First-principles data

- W3Si2O12 (#15), temperature: 300: r2SCAN+U Γ_4ph/Γ_total of heat-carrying phonons at room temperature (r2SCAN+U, BTE) 29.3 %, MFP above which phonons contribute half of κL at room temperature from the Boltzmann transport equation with r²SCAN+U 4.8 nm
- Ca2Cu2OI5 (#12): r2SCAN+rVV10 volume per atom 29.9 Å^3/atom
- ordered ZnTe0.5S0.5(110) slab (#122): r2SCAN specific surface energy 0.38 J/m^2
- ScTeI(013) slab (#59): r2SCAN+D4 specific surface energy 0.19 J/m^2
- KHI2 (#11): HSE06, on the structure from r2SCANh ion-clamped dielectric constant from the HSE06 hybrid functional 2.97
- Dy2S3 (#167): an independent-particle absorption spectrum (r2SCAN, shifted to G0W0's gap) (remark: 4f levels left out) calculated blueshift of the optical absorption onset from the electronic band gap 0.24 eV, Δn(589 nm) 0.036, optical constant n at 589 nm 2.35
- CsAlSi7P2 (P21/m), temperature: 300: Boltzmann equation in PET-MAD, on a structure that the potential relaxed and DFT didn't off-diagonal fraction κOD/κL at room temperature (phonon Boltzmann transport, MLFF) 2.64 %, fractional four-phonon scattering rate Γ4/Γ_tot of heat-carrying phonons at room temperature from the Boltzmann transport equation (BTE) using an ML interatomic potential 7.0 %, MFP below which phonons contribute 50% of κ_lat at room temperature (ML potential, BTE) 24.2 nm, κL along a at room temperature (MLIP, BTE) 13.76 W/(m·K), κ_lat along the b axis at room temperature from the phonon Boltzmann equation with a machine-learned potential 15.77 W/(m·K), lattice thermal conductivity κL in the c direction at room temperature from the phonon BTE with a machine learning interatomic potential 2.90 W/(m·K)
- Sc2Ga2O5 (#194): HSE06 calculated band gap 2.34 eV
- Rb4CuCdSnSb (#51), temperature: 300: Boltzmann equation in r2SCAN orientationally averaged κ_lat at room temperature from r2SCAN 0.38 W/(m·K), minimum over directions of the lattice thermal conductivity κl at room temperature from r2SCAN Boltzmann transport 0.31 W/(m·K), κph anisotropy ratio (max/min, 300 K, r2SCAN-BTE) 1.36, mean ratio of phonon line width to phonon frequency at room temperature (DFT-BTE, r2SCAN) 7.54 %, coherence fraction κC/(κP + κC) at room temperature from r2SCAN BTE calculations 31.84 %
- RbGeSbO5 (#33): r2SCAN, an upper bound stabilisation energy of the polar phase relative to the non-polar reference 4.1 meV atom⁻¹, polarization switching barrier 4.1 meV atom⁻¹
- LiTaN2(112) slab (#122): r2SCAN (remark: may be polar) specific surface energy 1.87 J/m^2
- KCaWReO8 (P2/c): r2SCAN, from the elastic constants polycrystalline longitudinal sound velocity 3.84 km s⁻¹, transverse elastic wave velocity vt of the polycrystalline material 2.07 km s⁻¹, Debye temperature (TD) derived from the elastic tensor 278 K
- Pr2HfAs2F4 (#164): r2SCAN formation energy -3.15 eV atom⁻¹
- TiOs3B8 (#194): r2SCAN formation energy -0.38 eV atom⁻¹
- Os3Al3Ge2 (#123): r2SCAN formation energy -0.29 eV atom⁻¹
- Pt7Cu(211) slab (#225): r2SCAN specific surface energy 1.98 J/m^2